Relaxed structures from a DFT study of N on O's site near the interface of amorphous Al2O3 on amorphous InGa3Zn2O8

They can include metastable forms and reference structures, such as a clean host or a free molecule. Learned potentials proposed many of the starting structures, and made any amorphous part.

A periodic cell (Al52Ga30In10NO157Zn20, charge +1), relaxed in r2SCAN:
270
Lattice="11 0 0 0 11 0 0 0 25.3497" pbc="T T T"
Ga 8.379 3.871 0.218
O 7.878 9.382 0.246
O 0.32 9.905 0.299
In 2.547 3.908 0.424
Zn 7.552 0.331 0.678
Zn 3.635 0.652 0.683
O 5.596 7.218 0.72
Ga 5.579 5.261 0.941
Ga 9.613 9.093 0.915
Ga 3.5 7.349 1.031
O 8.972 5.428 1.149
O 5.828 3.188 1.219
O 3.717 5.454 1.218
In 10.992 6.193 1.211
O 1.556 7.717 1.217
O 9.015 2.778 1.595
O 3.018 2.284 1.664
Zn 10.958 2.886 1.659
O 0.423 1.007 1.76
O 3.358 10.077 1.761
Zn 1.501 9.68 1.899
O 9.034 10.543 2.148
O 6.306 0.345 2.178
O 0.796 4.487 2.314
O 9.878 7.784 2.305
Ga 6.058 2.083 2.632
O 6.046 5.516 2.781
Zn 8.311 6.346 2.754
O 3.988 7.794 2.856
Ga 10.353 0.381 3.126
O 7.306 7.959 3.128
Zn 8.724 3.608 3.257
Ga 2.827 1.98 3.438
Ga 5.676 7.257 3.435
In 7.335 9.985 3.419
Ga 3.921 9.849 3.492
O 0.426 9.827 3.599
Zn 4.693 4.538 3.712
O 4.644 2.518 3.856
O 0.944 6.745 3.915
Ga 10.696 8.096 3.93
O 7.28 2.445 3.983
O 2.902 0.326 4.147
Ga 1.258 4.844 4.057
O 9.997 1.794 4.29
O 8.763 5.168 4.289
Zn 2.759 7.2 4.338
O 5.499 9.758 4.418
O 1.764 2.966 4.54
O 3.124 5.26 4.675
O 8.574 10.634 4.995
O 3.084 8.905 5.136
Zn 1.667 10.286 5.133
Ga 8.293 1.474 5.244
O 5.389 7.221 5.312
O 5.8 4.357 5.447
Ga 5.485 2.525 5.577
O 10.035 8.024 5.613
Zn 10.717 2.881 5.8
O 0.499 4.699 5.797
Ga 4.82 8.88 6.048
In 7.811 4.839 6.148
O 6.638 1.23 6.202
Zn 4.658 5.775 6.232
O 8.82 2.819 6.513
In 2.386 3.847 6.493
Zn 10.701 6.331 6.53
O 4.014 2.492 6.736
In 8.969 9.441 6.685
O 0.58 10.335 6.667
O 4.636 10.477 7.068
O 6.957 9.07 7.259
O 0.95 2.488 7.416
O 9.075 5.882 7.394
O 1.258 7.099 7.439
Ga 6.439 10.865 7.51
Zn 1.497 0.637 7.689
O 3.517 5.218 7.676
Ga 0.797 8.803 7.732
N 6.537 4.347 7.929
O 4.318 8.024 7.857
O 8.55 0.192 8.06
Ga 4.401 1.88 8.417
In 7.967 2.324 8.475
O 10.066 8.97 8.483
Zn 2.778 6.901 8.679
Ga 3.864 9.823 8.684
O 3.084 0.699 8.85
O 6.091 1.247 8.789
Ga 4.975 4.766 8.857
O 2.06 9.381 8.913
In 6.115 7.904 9.029
Ga 0.363 2.729 9.194
Zn 8.983 5.233 9.187
O 7.294 4.205 9.264
O 9.666 3.252 9.495
O 0.182 0.829 9.577
O 4.352 3.226 9.683
O 5.46 9.782 9.736
Ga 9.495 10.939 9.718
O 1.593 3.951 9.821
O 4.9 6.269 9.911
O 7.828 7.251 9.913
Ga 9.522 7.961 9.942
O 10.265 6.335 10.235
Zn 1.815 10.981 10.308
O 8.199 1.081 10.538
Zn 6.282 0.353 10.638
O 2.316 6.9 10.708
Ga 2.981 3.278 10.894
O 9.726 9.523 10.989
In 0.799 5.409 11.221
O 2.962 9.829 11.301
O 2.334 1.667 11.472
In 9.157 2.644 11.67
Zn 7.676 6.292 11.708
Ga 4.246 6.415 11.694
O 3.472 4.657 12.034
Ga 2.176 8.351 11.956
O 5.241 1.117 12.078
O 10.979 3.587 12.059
O 8.193 4.506 12.121
O 5.942 7.032 12.267
Zn 3.64 0.175 12.519
O 10.246 1.065 12.795
Ga 1.027 1.478 12.816
Ga 9.782 9.115 12.848
O 8.414 7.862 12.898
O 3.436 7.508 13.037
O 0.57 8.326 12.955
O 0.717 5.66 13.306
Ga 6.158 1.921 13.421
O 1.941 0.003 13.505
Ga 6.658 8.282 13.484
O 8.009 2.146 13.595
O 5.981 3.735 13.659
O 6.53 10.083 13.743
Al 0.169 4.077 13.849
Al 7.832 4.128 13.815
Zn 4.104 4.178 13.768
O 1.379 2.773 14.008
Al 0.72 7.089 14.278
O 9.703 10.038 14.43
Ga 9.424 0.963 14.572
O 9.534 4.045 14.571
O 7.496 5.646 14.763
Al 3.743 7.537 14.862
O 4.197 5.735 15.02
O 5.513 1.399 15.122
O 5.773 7.639 15.066
O 3.405 9.34 15.113
Al 2.034 10.488 15.164
O 2.087 6.859 15.313
O 10.331 7.309 15.297
Al 6.47 10.873 15.296
O 3.307 3.458 15.506
Al 5.882 5.816 15.613
Al 8.775 6.522 15.716
Al 1.514 2.532 15.799
O 0.839 4.314 15.815
O 8.066 0.401 15.892
O 10.56 1.927 15.851
Al 2.535 5.164 15.852
Al 9.973 9.02 15.94
O 2.336 0.978 16.04
O 0.7 9.677 16.042
O 8.296 8.248 16.086
Al 4.81 2.733 16.175
Al 9.851 3.59 16.362
O 5.854 4.156 16.471
O 5.775 9.83 16.509
Al 6.63 8.245 16.728
Al 4.112 9.391 16.758
O 8.155 2.895 16.941
O 9.041 5.21 16.911
O 4.106 7.669 17.006
O 6.74 6.405 17.16
Al 7.377 4.445 17.355
Al 8.043 1.234 17.466
O 2.647 5.319 17.599
O 4.387 1.981 17.671
O 2.953 10.227 17.659
O 1.627 2.603 17.755
Al 1.199 9.649 17.779
Al 2.764 1.059 17.918
Al 2.94 6.993 18.145
O 10.279 9.148 18.116
O 10.407 3.502 18.18
O 1.487 7.983 18.237
O 6.619 0.643 18.326
Al 1.289 4.36 18.363
O 9.449 0.847 18.473
Al 0.01 1.838 18.532
O 6.934 8.57 18.457
O 0.986 0.249 18.579
O 0.218 5.756 18.596
Al 9.557 5.086 18.948
Al 7.342 6.868 18.922
Al 10.843 7.465 18.961
O 7.605 4.807 19.074
O 9.088 6.894 19.074
Al 5.227 1.589 19.216
Al 9.553 10.282 19.348
Al 6.475 10.094 19.381
O 3.484 0.97 19.677
O 4.821 9.38 19.65
O 3.556 6.819 19.77
O 6.063 2.939 20.132
O 1.997 4.263 20.072
O 6.06 6.468 20.087
O 0.572 1.933 20.245
O 8.058 10.103 20.227
Al 1.089 0.184 20.476
Al 6.249 4.728 20.522
O 5.811 0.49 20.625
Al 5.006 7.856 20.636
O 2.201 9.768 20.594
O 9.882 4.727 20.671
O 0.278 7.527 20.684
Al 3.879 10.501 20.675
Al 3.045 5.519 20.825
O 10.539 10.361 20.777
Al 1.417 3.05 21.25
O 4.474 4.629 21.397
Al 6.673 1.842 21.48
Al 0.139 5.851 21.533
Al 1.83 8.172 21.533
O 6.35 8.602 21.621
O 1.896 6.27 21.927
O 3.692 8.209 21.89
Al 7.715 9.585 21.891
O 8.357 2.36 21.966
O 7.291 4.897 22.031
Al 8.976 4.223 22.14
O 1.112 0.436 22.278
O 2.792 2.472 22.269
O 0.511 3.998 22.389
O 4.021 10.947 22.485
Al 10.735 10.196 22.592
Al 4.237 3.418 22.669
O 9.205 9.071 22.723
O 9.882 6.043 22.779
O 7.218 0.115 22.856
O 5.724 2.474 22.85
Al 2.59 0.84 23.048
O 0.932 8.854 23.046
Al 6.677 5.785 23.444
Al 8.556 1.377 23.456
O 5.101 6.401 23.451
Al 4.309 7.923 23.488
Al 5.485 10.821 23.518
Al 9.344 7.487 23.55
O 10.052 0.485 23.892
O 9.347 3.763 23.939
Al 0.112 3.978 24.065
O 7.676 7.128 24.061
O 5.474 9.164 24.148
O 4.134 3.513 24.435
O 2.192 0.551 24.707
O 2.991 8.022 24.661
Al 5.778 2.612 24.773
O 6.715 4.594 24.831
Al 1.172 8.401 24.786
O 5.209 0.873 24.91
O 7.607 1.94 24.862
O 1.003 5.175 24.992
O 10.373 7.717 24.989
O 0.596 2.606 25.077
Al 6.661 8.216 25.069
Al 0.482 0.758 25.231

A periodic cell (Al52Ga30In10NO157Zn20, charge +2, net moment 1 μB), relaxed in r2SCAN:
270
Lattice="11 0 0 0 11 0 0 0 25.3497" pbc="T T T"
Ga 8.382 3.841 0.201
O 7.842 9.373 0.265
O 0.331 9.902 0.309
In 2.551 3.891 0.412
Zn 7.283 0.268 0.54
Zn 3.653 0.64 0.674
O 5.599 7.194 0.729
Ga 5.588 5.243 0.946
Ga 9.602 9.114 0.918
Ga 3.501 7.323 1.032
O 8.967 5.415 1.118
O 5.83 3.181 1.214
O 3.723 5.428 1.232
In 10.985 6.186 1.189
O 1.561 7.702 1.23
O 9.031 2.768 1.587
Zn 10.968 2.883 1.649
O 3.035 2.273 1.661
O 0.444 1.008 1.774
O 3.366 10.088 1.783
Zn 1.513 9.662 1.903
O 6.278 0.341 2.202
O 9.06 10.497 2.188
O 0.789 4.492 2.316
O 9.882 7.771 2.295
Ga 6.065 2.087 2.629
Zn 8.317 6.359 2.699
O 6.045 5.498 2.8
O 3.995 7.782 2.857
Ga 10.366 0.372 3.124
O 7.308 7.942 3.136
Zn 8.73 3.616 3.221
Ga 2.815 1.965 3.426
Ga 5.68 7.247 3.445
In 7.351 9.973 3.393
Ga 3.942 9.863 3.505
O 0.449 9.817 3.612
Zn 4.67 4.533 3.693
O 4.638 2.529 3.852
Ga 10.684 8.101 3.919
O 7.274 2.471 3.985
O 0.927 6.74 3.96
Ga 1.242 4.841 4.056
O 2.93 0.335 4.185
O 8.796 5.181 4.241
O 9.991 1.775 4.308
Zn 2.739 7.217 4.302
O 5.519 9.741 4.426
O 1.767 2.964 4.538
O 3.123 5.263 4.68
O 8.538 10.631 5.009
O 3.101 8.894 5.146
Zn 1.682 10.272 5.141
Ga 8.276 1.469 5.224
O 5.42 7.205 5.334
O 5.805 4.348 5.516
Ga 5.466 2.509 5.554
O 10.015 8.026 5.606
Zn 10.702 2.87 5.792
O 0.482 4.683 5.798
In 7.815 4.857 6.053
Ga 4.837 8.871 6.052
O 6.626 1.238 6.202
Zn 4.568 5.782 6.177
O 8.773 2.843 6.508
In 2.36 3.829 6.492
Zn 10.691 6.335 6.487
In 8.941 9.426 6.674
O 0.569 10.341 6.664
O 4.036 2.54 6.771
O 4.616 10.485 7.062
O 9.051 5.858 7.347
O 6.935 9.076 7.272
O 0.925 2.486 7.43
O 1.207 7.108 7.456
Ga 6.41 10.871 7.505
Zn 1.48 0.636 7.695
O 3.455 5.259 7.663
Ga 0.763 8.817 7.729
O 4.319 8.029 7.882
O 8.577 0.164 8.051
N 6.519 4.679 8.054
Ga 4.394 1.873 8.436
In 8.091 2.219 8.474
O 10.038 8.987 8.51
Zn 2.714 6.983 8.71
Ga 3.854 9.826 8.679
O 6.116 1.297 8.771
O 3.075 0.7 8.853
Ga 4.798 4.84 8.905
O 2.05 9.373 8.904
O 7.262 4.173 9.079
Zn 9.089 5.213 9.132
In 6.109 7.932 9.069
Ga 0.376 2.726 9.225
O 9.666 3.277 9.492
O 0.186 0.827 9.584
O 4.348 3.24 9.689
O 5.473 9.831 9.714
Ga 9.529 10.877 9.713
O 1.605 3.947 9.836
O 7.824 7.196 9.897
O 4.857 6.321 9.96
Ga 9.507 7.943 9.963
O 10.277 6.326 10.223
Zn 1.826 10.978 10.322
O 8.237 1.08 10.506
Zn 6.3 0.384 10.633
O 2.275 6.913 10.722
Ga 2.978 3.267 10.93
O 9.72 9.498 11.011
In 0.803 5.411 11.245
O 2.979 9.812 11.289
O 2.336 1.651 11.479
In 9.172 2.616 11.712
Zn 7.69 6.291 11.742
Ga 4.253 6.425 11.751
O 3.477 4.658 12.047
Ga 2.168 8.356 11.975
O 5.246 1.119 12.07
O 10.981 3.587 12.059
O 8.179 4.485 12.103
O 5.955 7.039 12.281
Zn 3.669 0.139 12.529
O 10.26 1.039 12.806
Ga 1.044 1.442 12.84
O 8.418 7.857 12.904
Ga 9.789 9.106 12.88
O 0.57 8.321 12.975
O 3.433 7.517 13.055
O 0.711 5.656 13.321
Ga 6.159 1.91 13.43
Ga 6.666 8.283 13.509
O 1.966 10.97 13.506
O 8.012 2.126 13.588
O 5.986 3.726 13.652
O 6.527 10.086 13.747
Al 7.83 4.124 13.813
Zn 4.11 4.165 13.783
Al 0.176 4.067 13.866
O 1.386 2.758 14.006
Al 0.718 7.083 14.3
O 9.705 10.028 14.457
Ga 9.427 0.946 14.593
O 9.529 4.025 14.564
O 7.499 5.645 14.755
Al 3.748 7.535 14.891
O 4.202 5.73 15.019
O 5.51 1.392 15.124
O 5.777 7.635 15.076
O 3.423 9.337 15.126
Al 2.049 10.474 15.177
O 2.091 6.853 15.325
O 10.33 7.301 15.317
Al 6.468 10.867 15.307
O 3.309 3.452 15.509
Al 5.887 5.809 15.617
Al 8.77 6.518 15.728
Al 1.517 2.524 15.803
O 0.841 4.306 15.799
O 8.061 0.399 15.898
O 10.563 1.919 15.852
Al 2.537 5.157 15.855
O 2.34 0.972 16.039
Al 9.979 9.009 15.978
O 0.714 9.662 16.045
O 8.293 8.244 16.09
Al 4.81 2.726 16.183
Al 9.842 3.577 16.365
O 5.856 4.148 16.468
O 5.782 9.822 16.52
Al 6.635 8.238 16.741
Al 4.122 9.386 16.777
O 8.152 2.884 16.945
O 9.039 5.196 16.909
O 4.104 7.66 17.006
O 6.745 6.395 17.162
Al 7.375 4.434 17.361
Al 8.037 1.226 17.476
O 2.647 5.309 17.6
O 4.387 1.974 17.677
O 2.955 10.224 17.664
O 1.627 2.597 17.753
Al 1.206 9.641 17.783
Al 2.764 1.054 17.922
Al 2.939 6.981 18.149
O 10.274 9.139 18.099
O 10.406 3.492 18.178
O 1.487 7.976 18.246
O 6.615 0.633 18.334
Al 1.294 4.35 18.37
O 9.449 0.837 18.473
Al 0.007 1.829 18.532
O 6.934 8.557 18.468
O 0.984 0.241 18.578
O 0.222 5.745 18.595
Al 9.56 5.075 18.948
Al 7.345 6.856 18.93
Al 10.846 7.451 18.964
O 7.604 4.8 19.078
O 9.092 6.884 19.071
Al 5.225 1.578 19.222
Al 9.554 10.272 19.343
Al 6.474 10.083 19.392
O 4.816 9.372 19.644
O 3.483 0.962 19.681
O 3.564 6.808 19.77
O 6.064 2.929 20.134
O 2.005 4.253 20.072
O 6.068 6.463 20.102
O 0.57 1.924 20.243
O 8.063 10.096 20.226
Al 1.086 0.175 20.475
Al 6.25 4.718 20.524
O 5.813 0.478 20.634
Al 5.006 7.851 20.635
O 2.197 9.758 20.593
O 9.885 4.72 20.673
O 0.274 7.515 20.688
Al 3.872 10.488 20.671
Al 3.05 5.511 20.828
O 10.54 10.345 20.774
Al 1.42 3.04 21.244
O 4.479 4.62 21.402
Al 6.681 1.832 21.475
Al 0.144 5.839 21.539
Al 1.827 8.162 21.533
O 6.342 8.619 21.621
O 1.901 6.263 21.928
O 3.69 8.203 21.888
Al 7.725 9.578 21.89
O 8.362 2.347 21.957
O 7.294 4.881 22.032
Al 8.978 4.204 22.133
O 1.108 0.426 22.277
O 2.791 2.458 22.263
O 0.523 3.992 22.385
O 4.016 10.938 22.484
Al 10.736 10.185 22.592
Al 4.237 3.397 22.659
O 9.209 9.059 22.726
O 5.721 2.449 22.846
O 9.891 6.024 22.794
O 7.232 0.102 22.866
Al 2.585 0.83 23.042
O 0.936 8.846 23.05
Al 6.678 5.772 23.439
Al 8.578 1.385 23.461
O 5.105 6.397 23.46
Al 4.3 7.912 23.488
Al 5.491 10.796 23.481
Al 9.348 7.475 23.55
O 10.063 0.477 23.897
O 9.357 3.724 23.926
Al 0.12 3.969 24.057
O 7.678 7.114 24.057
O 5.467 9.151 24.151
O 4.136 3.479 24.43
O 2.209 0.545 24.708
O 2.99 8.008 24.669
Al 5.793 2.619 24.755
O 6.711 4.575 24.821
Al 1.172 8.399 24.79
O 5.279 0.828 24.926
O 7.605 1.952 24.851
O 1.009 5.165 24.988
O 10.367 7.725 24.994
O 0.614 2.6 25.075
Al 6.651 8.187 25.059
Al 0.493 0.75 25.233

A periodic cell (Al52Ga30In10NO157Zn20, net moment 1 μB), relaxed in r2SCAN:
270
Lattice="11 0 0 0 11 0 0 0 25.3497" pbc="T T T"
Ga 8.378 3.877 0.212
O 7.893 9.368 0.225
O 0.325 9.9 0.292
In 2.536 3.891 0.432
Zn 7.602 0.329 0.69
Zn 3.634 0.625 0.685
O 5.599 7.192 0.699
Ga 5.561 5.235 0.948
Ga 9.623 9.085 0.906
Ga 3.493 7.344 1.03
O 8.987 5.444 1.096
O 5.808 3.169 1.208
O 3.704 5.452 1.182
In 0.008 6.184 1.196
O 1.554 7.715 1.202
O 8.998 2.788 1.588
O 3.016 2.258 1.654
Zn 10.938 2.872 1.677
O 3.357 10.037 1.738
O 0.401 0.994 1.778
Zn 1.492 9.686 1.908
O 6.297 0.31 2.139
O 9.038 10.547 2.119
O 0.823 4.472 2.279
O 9.895 7.779 2.289
Ga 6.031 2.042 2.606
Zn 8.329 6.346 2.709
O 6.032 5.484 2.782
O 3.989 7.764 2.847
O 7.3 7.943 3.076
Ga 10.327 0.373 3.167
Zn 8.705 3.566 3.287
Ga 2.812 1.956 3.429
Ga 5.68 7.234 3.426
In 7.344 9.969 3.401
Ga 3.916 9.804 3.477
O 0.43 9.827 3.601
Zn 4.741 4.499 3.782
O 7.258 2.381 3.949
O 4.635 2.476 3.851
O 0.98 6.737 3.893
Ga 10.725 8.084 3.913
Ga 1.284 4.826 4.027
O 2.906 0.296 4.12
O 8.749 5.182 4.24
O 9.968 1.847 4.277
Zn 2.8 7.16 4.388
O 5.512 9.709 4.374
O 1.756 2.949 4.523
O 3.142 5.221 4.678
O 8.645 10.65 4.922
O 3.112 8.889 5.12
Zn 1.693 10.26 5.148
Ga 8.263 1.468 5.249
O 5.387 7.15 5.293
O 5.861 4.237 5.507
Ga 5.47 2.406 5.564
O 10.029 8.027 5.58
Zn 10.667 2.923 5.802
O 0.492 4.71 5.752
Ga 4.89 8.862 6.029
In 7.791 4.97 6.108
O 6.647 1.163 6.233
Zn 4.741 5.696 6.304
O 8.736 2.892 6.483
In 2.366 3.86 6.486
Zn 10.745 6.359 6.48
In 8.965 9.454 6.648
O 4.018 2.52 6.749
O 0.584 10.365 6.669
O 4.633 10.487 7.015
O 6.935 9.021 7.092
O 0.895 2.518 7.411
O 9.133 5.89 7.355
O 1.241 7.143 7.435
Ga 6.418 10.79 7.649
Zn 1.52 0.685 7.664
O 3.434 5.252 7.682
Ga 0.79 8.844 7.748
O 4.322 8.006 7.804
N 6.396 5.438 7.988
O 8.492 0.159 8.066
Ga 4.379 1.922 8.441
In 7.961 2.342 8.436
O 10.055 9.004 8.507
Ga 3.912 9.784 8.618
Zn 2.722 6.965 8.738
O 3.092 0.716 8.849
O 6.089 1.361 8.796
In 6.215 7.669 8.78
O 7.193 4.459 8.902
Ga 4.831 4.936 8.948
O 2.104 9.387 8.895
Zn 9.007 5.242 9.137
Ga 0.307 2.737 9.194
O 9.585 3.286 9.495
O 5.644 9.827 9.473
O 0.173 0.85 9.593
O 4.355 3.314 9.68
Ga 9.5 10.918 9.712
O 1.542 3.951 9.843
O 4.647 6.42 10.029
Ga 9.518 7.996 9.979
O 7.788 7.437 10.054
Zn 1.843 10.972 10.281
O 10.096 6.307 10.35
O 8.207 1.076 10.534
Zn 6.305 0.326 10.606
O 1.995 6.983 10.657
Ga 2.956 3.315 10.897
O 9.803 9.541 11.035
In 0.718 5.416 11.234
O 2.991 9.81 11.294
O 2.363 1.68 11.483
In 9.145 2.604 11.698
Zn 7.824 6.309 11.72
Ga 4.383 6.386 11.847
Ga 2.159 8.331 11.925
O 5.277 1.065 12.074
O 10.963 3.563 12.076
O 8.168 4.464 12.135
O 3.475 4.666 12.07
O 6.057 6.9 12.419
Zn 3.644 0.169 12.501
O 10.257 1.048 12.835
Ga 1.037 1.479 12.81
Ga 9.836 9.133 12.883
O 3.454 7.505 13.02
O 8.499 7.839 12.983
O 0.612 8.355 13.037
O 0.663 5.657 13.334
Ga 6.166 1.878 13.428
O 1.957 0.009 13.506
Ga 6.74 8.24 13.547
O 8.011 2.119 13.631
O 5.972 3.69 13.688
Zn 4.09 4.121 13.785
Al 7.819 4.102 13.833
O 6.566 10.041 13.779
Al 0.154 4.062 13.859
O 1.369 2.766 14.025
Al 0.717 7.083 14.308
O 9.71 10.031 14.483
Ga 9.433 0.945 14.604
O 9.528 4.022 14.596
O 7.501 5.614 14.801
Al 3.752 7.522 14.858
O 4.204 5.714 15.016
O 5.514 1.364 15.134
O 5.779 7.62 15.103
O 3.412 9.32 15.121
Al 2.039 10.47 15.155
O 2.103 6.837 15.314
Al 6.482 10.846 15.319
O 10.352 7.29 15.366
O 3.309 3.435 15.524
Al 5.881 5.795 15.629
Al 8.788 6.503 15.733
Al 1.51 2.513 15.812
O 0.845 4.298 15.847
O 8.067 0.389 15.922
O 10.566 1.913 15.889
Al 2.542 5.146 15.86
O 2.334 0.957 16.048
Al 9.98 9.002 15.985
O 8.291 8.222 16.104
O 0.719 9.656 16.053
Al 4.818 2.707 16.18
Al 9.85 3.575 16.382
O 5.848 4.135 16.491
O 5.78 9.81 16.534
Al 6.626 8.219 16.752
Al 4.116 9.372 16.765
O 9.044 5.195 16.937
O 8.154 2.884 16.965
O 4.107 7.653 17.024
O 6.733 6.378 17.188
Al 7.372 4.436 17.37
Al 8.039 1.224 17.488
O 2.653 5.304 17.607
O 4.39 1.958 17.677
O 2.963 10.213 17.671
O 1.633 2.584 17.765
Al 1.215 9.635 17.782
Al 2.767 1.041 17.921
O 10.271 9.133 18.107
O 10.414 3.488 18.194
Al 2.939 6.977 18.154
O 1.486 7.97 18.247
O 6.618 0.625 18.343
Al 1.286 4.345 18.357
O 9.451 0.836 18.485
Al 0.014 1.821 18.53
O 6.936 8.546 18.478
O 0.986 0.23 18.581
O 0.219 5.745 18.595
Al 7.342 6.845 18.943
Al 9.559 5.073 18.952
Al 10.844 7.449 18.966
O 7.606 4.791 19.092
O 9.089 6.88 19.089
Al 5.224 1.567 19.224
Al 9.556 10.27 19.349
Al 6.472 10.07 19.398
O 4.813 9.361 19.648
O 3.479 0.954 19.684
O 3.554 6.804 19.779
O 6.065 2.914 20.135
O 1.99 4.25 20.072
O 6.055 6.446 20.1
O 0.571 1.915 20.244
O 8.063 10.102 20.229
Al 1.093 0.169 20.477
Al 6.244 4.704 20.531
O 5.8 0.467 20.632
Al 5.004 7.84 20.639
O 2.2 9.75 20.591
O 9.886 4.71 20.673
O 0.28 7.508 20.688
Al 3.877 10.481 20.68
Al 3.043 5.501 20.828
O 10.545 10.341 20.776
Al 1.416 3.032 21.248
O 4.469 4.602 21.387
Al 6.673 1.815 21.486
Al 0.143 5.831 21.541
Al 1.832 8.158 21.536
O 6.356 8.601 21.599
O 1.899 6.255 21.931
O 3.694 8.204 21.89
Al 7.719 9.579 21.892
O 8.357 2.344 21.956
O 7.29 4.879 22.033
Al 8.973 4.206 22.136
O 1.114 0.423 22.275
O 2.791 2.454 22.264
O 0.514 3.982 22.389
O 4.015 10.93 22.487
Al 10.737 10.186 22.595
Al 4.233 3.401 22.669
O 9.207 9.059 22.719
O 7.214 0.111 22.846
O 5.724 2.463 22.846
O 9.878 6.027 22.778
O 0.937 8.846 23.041
Al 2.589 0.827 23.053
Al 6.675 5.769 23.445
O 5.1 6.386 23.41
Al 8.56 1.378 23.458
Al 9.343 7.475 23.549
Al 4.312 7.908 23.488
Al 5.482 10.806 23.518
O 10.05 0.476 23.887
O 9.344 3.733 23.926
O 7.673 7.116 24.048
Al 0.109 3.959 24.064
O 5.486 9.147 24.138
O 4.126 3.5 24.43
O 2.184 0.544 24.709
O 2.995 8.016 24.652
Al 5.77 2.595 24.771
O 6.71 4.581 24.828
Al 1.178 8.399 24.784
O 5.187 0.865 24.893
O 7.6 1.924 24.857
O 1.004 5.163 24.969
O 10.382 7.713 24.973
O 0.583 2.593 25.084
Al 6.67 8.203 25.071
Al 0.479 0.751 25.247
